Relaxed structures from a DFT study of B on C's site at the perfect 60° dislocation in C (Fd-3m)

They can include metastable forms and reference structures, such as a clean host or a free molecule. Learned potentials proposed many of the starting structures, and made any amorphous part.

The defect in the dipole's cell (BC575, charge -1), relaxed in r2SCAN:
576
Lattice="12.0139 -12.4428 -0.6618 14.2418 12.4428 0.4701 0 0 10.0687" pbc="T T T"
C 15.671 -0.231 -0.066
C 17.025 0.331 -0.082
C 12.978 -10.642 0.023
C 14.507 -10.135 0.042
C 10.18 -2.404 0.029
C 14.497 -2.341 0.019
C 11.557 -1.851 -0.01
C 15.924 -1.788 0.02
C 10.147 -10.102 0.058
C 10.25 -8.561 0.097
C 14.614 -8.584 0.075
C 16.133 -8.088 0.107
C 11.709 -8.05 0.081
C 11.745 -6.507 0.09
C 16.151 -6.504 0.113
C 8.886 -6.01 0.147
C 13.196 -5.985 0.081
C 8.873 -4.509 0.131
C 13.164 -4.431 0.064
C 17.615 -4.362 0.134
C 10.27 -3.95 0.081
C 14.605 -3.9 0.063
C 7.423 -2.122 0.142
C 7.453 -6.493 0.221
C 17.643 -5.974 0.153
C 19.118 -3.783 0.182
C 19.056 -2.157 0.16
C 7.207 -0.683 0.198
C 6.018 -4.046 0.327
C 20.821 -1.667 0.311
C 4.586 -4.474 0.394
C 6.043 -2.59 0.359
C 25.498 -0.259 0.428
C 21.178 -0.126 0.37
C 22.689 0.307 0.434
C 3.33 -1.868 0.522
C 22.929 1.859 0.543
C 3.57 -0.316 0.631
C 0.76 0.255 0.635
C 5.082 0.116 0.695
C 20.217 2.58 0.706
C 20.241 4.036 0.738
C 21.675 4.464 0.67
C 5.439 1.658 0.754
C 18.812 6.482 0.841
C 19.053 0.673 0.867
C 7.202 2.147 0.905
C 18.836 2.112 0.923
C 7.14 3.773 0.883
C 8.642 4.352 0.93
C 17.388 4.498 0.932
C 8.612 5.965 0.911
C 17.382 6.002 0.915
C 10.335 1.779 1.045
C 11.762 2.333 1.046
C 16.082 2.391 1.032
C 11.654 3.891 1.003
C 15.991 3.933 0.982
C 13.096 4.423 1.002
C 13.064 5.976 0.987
C 10.102 6.494 0.951
C 14.523 6.492 0.969
C 14.55 8.04 0.987
C 10.125 8.079 0.958
C 11.646 8.574 0.992
C 16.009 8.552 0.969
C 11.752 10.127 1.023
C 16.113 10.094 1.007
C 13.281 10.64 1.04
C 9.235 -0.342 1.146
C 10.588 0.221 1.131
C 14.703 1.841 1.075
C 13.518 -0.265 1.182
C 17.864 -0.115 1.208
C 14.91 0.282 1.165
C 10.812 -10.628 1.294
C 12.301 -10.116 1.294
C 12.411 -8.569 1.328
C 13.899 -8.057 1.334
C 13.93 -6.501 1.342
C 11 -4.454 1.34
C 15.371 -4.408 1.34
C 12.417 -3.918 1.314
C 12.314 -2.363 1.268
C 16.74 -2.282 1.321
C 9.448 -1.921 1.285
C 13.719 -1.825 1.253
C 18.221 -1.667 1.343
C 9.56 -8.036 1.377
C 9.593 -6.516 1.391
C 18.393 -6.505 1.437
C 11.026 -5.993 1.356
C 15.406 -5.981 1.357
C 8.167 -4.052 1.418
C 16.84 -3.855 1.362
C 8.131 -2.585 1.36
C 6.732 -6.005 1.522
C 6.738 -4.53 1.534
C 19.876 -4.32 1.474
C 21.408 -3.824 1.544
C 21.487 -2.251 1.577
C 23.087 -1.776 1.627
C 20.501 0.523 1.586
C 3.89 -3.944 1.691
C 3.961 -2.426 1.74
C 5.364 -2.014 1.702
C 23.327 -0.233 1.68
C 24.844 0.268 1.702
C 22.278 2.411 1.838
C 7.132 -0.624 1.898
C 5.663 -0.498 1.935
C 1.419 -0.275 1.885
C 2.942 0.225 1.911
C 20.851 1.997 1.871
C 22.36 3.931 1.89
C 3.175 1.767 1.961
C 4.771 2.238 2.009
C 4.851 3.813 2.04
C 6.381 4.308 2.109
C 19.525 4.511 2.054
C 19.528 5.989 2.064
C 7.863 6.494 2.145
C 8.038 1.679 2.227
C 18.164 2.491 2.239
C 9.42 3.849 2.219
C 18.11 4.005 2.179
C 10.886 4.4 2.242
C 15.263 4.445 2.232
C 10.846 5.975 2.219
C 15.249 5.973 2.195
C 12.319 6.486 2.243
C 16.666 6.506 2.181
C 12.362 8.048 2.25
C 16.694 8.026 2.205
C 8.341 0.148 2.303
C 12.539 1.815 2.331
C 16.83 1.897 2.306
C 9.519 2.28 2.26
C 13.943 2.357 2.315
C 13.841 3.913 2.269
C 13.852 8.573 2.258
C 13.957 10.115 2.283
C 15.452 10.623 2.29
C 11.35 -0.291 2.425
C 12.739 0.254 2.409
C 17.112 0.353 2.445
C 12.977 -10.642 2.541
C 14.501 -2.337 2.537
C 11.557 -1.852 2.512
C 15.934 -1.784 2.54
C 15.717 -0.229 2.462
C 10.144 -10.102 2.571
C 14.504 -10.134 2.559
C 10.249 -8.56 2.613
C 14.613 -8.583 2.592
C 16.133 -8.087 2.624
C 11.709 -8.05 2.597
C 11.745 -6.506 2.607
C 16.151 -6.504 2.63
C 13.197 -5.985 2.598
C 13.165 -4.43 2.581
C 10.27 -3.953 2.603
C 14.606 -3.898 2.58
C 10.181 -2.406 2.551
C 7.386 -2.044 2.571
C 7.45 -6.499 2.741
C 8.886 -6.016 2.673
C 17.643 -5.973 2.669
C 8.874 -4.517 2.659
C 17.615 -4.361 2.651
C 19.116 -3.782 2.696
C 19.06 -2.151 2.677
C 6.02 -4.027 2.839
C 20.788 -1.669 2.823
C 4.586 -4.465 2.909
C 6.04 -2.553 2.861
C 25.502 -0.261 2.947
C 21.077 -0.126 2.867
C 22.664 0.314 2.935
C 3.34 -1.864 3.046
C 22.921 1.86 3.054
C 3.598 -0.321 3.164
C 5.183 0.118 3.232
C 0.757 0.254 3.153
C 20.219 2.543 3.238
C 21.672 4.455 3.19
C 5.473 1.66 3.277
C 20.238 4.017 3.261
C 7.197 2.141 3.422
C 7.142 3.772 3.404
C 8.642 4.352 3.448
C 17.383 4.509 3.441
C 8.614 5.964 3.43
C 17.37 6.007 3.426
C 18.807 6.489 3.359
C 18.873 2.034 3.528
C 16.078 2.398 3.548
C 11.649 3.88 3.52
C 15.987 3.946 3.496
C 13.082 4.422 3.518
C 13.024 5.964 3.502
C 10.104 6.494 3.47
B 14.513 6.497 3.492
C 10.126 8.078 3.475
C 14.554 8.079 3.505
C 11.648 8.573 3.508
C 16.008 8.563 3.487
C 11.755 10.125 3.54
C 16.121 10.1 3.529
C 10.541 0.218 3.637
C 10.323 1.772 3.56
C 14.702 1.845 3.587
C 11.754 2.325 3.563
C 13.283 10.636 3.559
C 9.147 -0.364 3.655
C 13.52 -0.263 3.69
C 14.909 0.282 3.675
C 10.808 -10.628 3.81
C 12.299 -10.117 3.811
C 12.41 -8.569 3.845
C 12.418 -3.919 3.832
C 12.316 -2.364 3.785
C 16.738 -2.291 3.839
C 9.429 -1.908 3.793
C 13.72 -1.824 3.768
C 17.917 -0.158 3.796
C 13.898 -8.058 3.851
C 9.564 -8.036 3.896
C 9.597 -6.52 3.908
C 13.929 -6.501 3.859
C 11.027 -5.994 3.874
C 15.405 -5.982 3.874
C 11.002 -4.455 3.857
C 15.37 -4.41 3.857
C 8.148 -4.014 3.92
C 16.838 -3.859 3.88
C 8.095 -2.501 3.861
C 18.22 -1.689 3.872
C 18.393 -6.504 3.954
C 6.732 -5.999 4.035
C 6.734 -4.52 4.045
C 19.876 -4.318 3.991
C 21.408 -3.822 4.059
C 21.488 -2.247 4.09
C 23.085 -1.775 4.138
C 3.897 -3.941 4.21
C 5.409 -2.006 4.228
C 23.317 -0.233 4.189
C 24.841 0.269 4.214
C 20.597 0.489 4.164
C 19.128 0.614 4.201
C 3.981 -2.42 4.262
C 1.416 -0.274 4.398
C 2.933 0.225 4.42
C 20.895 2.004 4.397
C 22.299 2.417 4.359
C 22.368 3.934 4.408
C 5.759 -0.532 4.514
C 3.173 1.768 4.472
C 4.772 2.241 4.523
C 4.851 3.815 4.556
C 6.381 4.31 4.626
C 19.521 4.52 4.566
C 19.528 5.996 4.578
C 18.128 2.575 4.74
C 9.418 3.845 4.738
C 18.091 4.042 4.681
C 10.845 5.974 4.748
C 7.863 6.495 4.662
C 16.667 6.502 4.718
C 16.697 8.026 4.721
C 8.037 1.656 4.756
C 12.539 1.815 4.846
C 16.811 1.911 4.815
C 9.517 2.272 4.779
C 13.945 2.357 4.831
C 13.842 3.912 4.784
C 10.885 4.397 4.76
C 15.265 4.444 4.77
C 15.248 5.969 4.773
C 12.318 6.486 4.754
C 12.362 8.047 4.765
C 13.852 8.572 4.769
C 13.956 10.114 4.811
C 15.448 10.623 4.806
C 11.349 -0.291 4.934
C 8.395 0.105 4.891
C 12.741 0.255 4.918
C 11.556 -1.851 5.025
C 15.671 -0.23 4.968
C 17.024 0.333 4.953
C 12.978 -10.642 5.058
C 10.147 -10.102 5.093
C 14.507 -10.135 5.077
C 10.25 -8.561 5.132
C 14.614 -8.584 5.109
C 16.133 -8.088 5.142
C 11.709 -8.05 5.115
C 11.745 -6.506 5.125
C 16.151 -6.504 5.147
C 13.196 -5.985 5.115
C 13.164 -4.431 5.098
C 10.27 -3.95 5.115
C 14.605 -3.9 5.097
C 10.18 -2.404 5.064
C 14.497 -2.341 5.054
C 15.924 -1.788 5.055
C 8.886 -6.01 5.182
C 17.643 -5.974 5.187
C 8.873 -4.509 5.166
C 17.615 -4.362 5.169
C 19.118 -3.782 5.216
C 19.056 -2.157 5.195
C 7.423 -2.122 5.176
C 7.207 -0.683 5.232
C 7.453 -6.493 5.255
C 20.821 -1.667 5.345
C 4.585 -4.474 5.429
C 6.018 -4.046 5.361
C 6.043 -2.59 5.394
C 21.177 -0.125 5.404
C 25.498 -0.26 5.466
C 22.689 0.307 5.468
C 3.33 -1.868 5.557
C 22.929 1.859 5.577
C 3.57 -0.316 5.665
C 5.082 0.116 5.729
C 0.76 0.255 5.67
C 20.217 2.58 5.74
C 21.675 4.464 5.705
C 5.439 1.658 5.789
C 20.241 4.036 5.773
C 19.053 0.673 5.901
C 7.202 2.147 5.939
C 7.14 3.773 5.918
C 8.612 5.964 5.949
C 18.812 6.483 5.882
C 18.836 2.112 5.958
C 11.654 3.891 6.036
C 15.991 3.932 6.022
C 8.641 4.352 5.965
C 13.096 4.423 6.034
C 17.388 4.498 5.969
C 13.063 5.976 6.016
C 17.382 6.002 5.954
C 10.101 6.494 5.988
C 14.522 6.492 6.014
C 14.55 8.04 6.016
C 10.125 8.079 5.993
C 11.646 8.574 6.023
C 16.009 8.551 6.001
C 16.112 10.094 6.041
C 10.335 1.779 6.079
C 14.703 1.841 6.109
C 11.762 2.332 6.08
C 16.082 2.391 6.074
C 11.752 10.127 6.058
C 13.281 10.64 6.077
C 9.236 -0.342 6.18
C 13.518 -0.264 6.216
C 17.865 -0.115 6.243
C 10.588 0.221 6.166
C 14.91 0.282 6.2
C 10.811 -10.627 6.328
C 12.301 -10.116 6.329
C 12.417 -3.918 6.349
C 12.314 -2.363 6.303
C 9.448 -1.921 6.319
C 13.719 -1.825 6.287
C 12.411 -8.569 6.362
C 13.899 -8.057 6.368
C 9.56 -8.036 6.412
C 9.594 -6.516 6.425
C 13.929 -6.501 6.376
C 11.026 -5.993 6.391
C 15.406 -5.981 6.391
C 11 -4.454 6.374
C 15.371 -4.408 6.374
C 16.84 -3.855 6.396
C 8.131 -2.585 6.394
C 16.74 -2.282 6.355
C 18.221 -1.667 6.378
C 18.392 -6.505 6.472
C 19.876 -4.32 6.508
C 8.168 -4.052 6.452
C 6.734 -6.005 6.557
C 6.738 -4.529 6.568
C 21.408 -3.824 6.578
C 21.487 -2.25 6.611
C 20.501 0.523 6.62
C 3.892 -3.944 6.725
C 5.364 -2.014 6.737
C 23.087 -1.776 6.662
C 23.327 -0.233 6.715
C 24.844 0.268 6.737
C 3.96 -2.426 6.774
C 7.132 -0.624 6.932
C 1.419 -0.275 6.92
C 2.942 0.224 6.945
C 20.851 1.996 6.906
C 22.278 2.411 6.872
C 22.36 3.931 6.924
C 5.663 -0.499 6.969
C 3.175 1.766 6.995
C 4.77 2.237 7.044
C 4.851 3.813 7.075
C 6.381 4.308 7.143
C 19.526 4.51 7.089
C 19.531 5.989 7.1
C 18.112 4.004 7.214
C 7.863 6.494 7.18
C 16.664 6.51 7.226
C 16.695 8.027 7.238
C 8.342 0.148 7.337
C 8.039 1.68 7.262
C 16.831 1.894 7.341
C 9.52 2.281 7.295
C 13.944 2.355 7.349
C 18.165 2.49 7.274
C 9.421 3.85 7.254
C 13.841 3.91 7.302
C 10.888 4.401 7.276
C 15.258 4.444 7.278
C 10.852 5.973 7.26
C 15.23 5.986 7.265
C 12.331 6.491 7.273
C 12.361 8.048 7.282
C 13.851 8.56 7.287
C 13.96 10.109 7.323
C 15.451 10.62 7.324
C 12.739 0.254 7.444
C 12.539 1.816 7.365
C 11.557 -1.852 7.546
C 11.35 -0.29 7.459
C 15.717 -0.23 7.497
C 17.113 0.352 7.48
C 12.977 -10.642 7.575
C 10.144 -10.101 7.605
C 14.504 -10.134 7.594
C 10.249 -8.56 7.647
C 14.613 -8.583 7.626
C 11.709 -8.05 7.631
C 11.745 -6.506 7.641
C 13.197 -5.985 7.632
C 13.165 -4.43 7.615
C 10.271 -3.953 7.637
C 14.606 -3.898 7.614
C 10.182 -2.406 7.585
C 14.501 -2.338 7.571
C 7.386 -2.043 7.606
C 15.934 -1.785 7.574
C 16.132 -8.087 7.658
C 16.151 -6.504 7.664
C 8.887 -6.016 7.708
C 17.642 -5.973 7.704
C 8.875 -4.517 7.693
C 17.615 -4.362 7.685
C 19.116 -3.782 7.73
C 19.06 -2.151 7.711
C 7.452 -6.499 7.775
C 4.588 -4.465 7.943
C 6.022 -4.027 7.873
C 6.041 -2.552 7.896
C 20.787 -1.669 7.857
C 21.077 -0.126 7.901
C 25.502 -0.261 7.981
C 22.664 0.314 7.969
C 3.338 -1.869 8.08
C 22.921 1.86 8.088
C 3.595 -0.323 8.199
C 0.757 0.254 8.187
C 21.673 4.455 8.225
C 5.183 0.117 8.267
C 5.472 1.659 8.311
C 20.22 2.543 8.272
C 20.239 4.017 8.295
C 7.142 3.772 8.438
C 18.811 6.49 8.393
C 7.198 2.141 8.457
C 15.989 3.942 8.531
C 8.642 4.352 8.483
C 17.386 4.507 8.475
C 8.614 5.964 8.465
C 13.062 5.976 8.536
C 17.375 6.007 8.46
C 10.107 6.494 8.504
C 14.517 6.496 8.526
C 14.55 8.041 8.537
C 10.126 8.078 8.51
C 11.647 8.573 8.542
C 16.011 8.551 8.521
C 10.325 1.776 8.594
C 14.702 1.843 8.622
C 18.875 2.033 8.562
C 11.758 2.329 8.597
C 16.079 2.395 8.583
C 11.652 3.889 8.554
C 13.095 4.421 8.553
C 11.755 10.125 8.575
C 16.115 10.094 8.563
C 13.283 10.634 8.593
C 9.147 -0.363 8.689
C 13.52 -0.263 8.724
C 10.542 0.22 8.672
C 14.91 0.281 8.709
C 10.808 -10.627 8.843
C 12.299 -10.116 8.845
C 12.316 -2.364 8.819
C 9.429 -1.907 8.827
C 13.72 -1.825 8.803
C 17.918 -0.16 8.831
C 12.41 -8.569 8.879
C 13.898 -8.058 8.885
C 9.564 -8.035 8.93
C 9.597 -6.52 8.943
C 13.929 -6.501 8.894
C 11.027 -5.994 8.908
C 15.405 -5.982 8.908
C 11.002 -4.455 8.891
C 15.37 -4.41 8.892
C 12.418 -3.919 8.866
C 16.838 -3.859 8.914
C 8.096 -2.5 8.895
C 16.738 -2.291 8.873
C 18.22 -1.69 8.907
C 18.392 -6.504 8.988
C 19.876 -4.318 9.025
C 8.149 -4.014 8.954
C 6.734 -5.999 9.068
C 6.735 -4.52 9.08
C 21.408 -3.822 9.094
C 21.488 -2.247 9.124
C 3.9 -3.941 9.244
C 23.085 -1.775 9.173
C 23.317 -0.233 9.223
C 24.841 0.27 9.247
C 20.597 0.489 9.199
C 19.128 0.613 9.235
C 3.981 -2.42 9.296
C 5.409 -2.006 9.262
C 1.415 -0.275 9.432
C 20.895 2.004 9.431
C 22.299 2.417 9.394
C 22.368 3.934 9.443
C 5.759 -0.533 9.548
C 2.932 0.225 9.454
C 3.173 1.767 9.506
C 4.771 2.241 9.557
C 4.851 3.814 9.59
C 19.523 4.52 9.599
C 19.531 5.995 9.611
C 18.093 4.041 9.715
C 6.381 4.31 9.66
C 7.863 6.495 9.696
C 16.668 6.506 9.742
C 8.038 1.657 9.79
C 16.812 1.908 9.848
C 9.518 2.273 9.813
C 18.129 2.574 9.774
C 9.418 3.846 9.772
C 13.842 3.91 9.82
C 10.887 4.399 9.794
C 15.261 4.444 9.793
C 10.852 5.973 9.777
C 15.232 5.986 9.772
C 12.331 6.491 9.794
C 12.361 8.048 9.801
C 16.7 8.027 9.757
C 13.85 8.56 9.808
C 13.958 10.109 9.84
C 15.448 10.62 9.84
C 8.395 0.105 9.926
C 12.54 1.816 9.881
C 13.946 2.354 9.866
C 11.349 -0.291 9.969
C 12.741 0.255 9.952
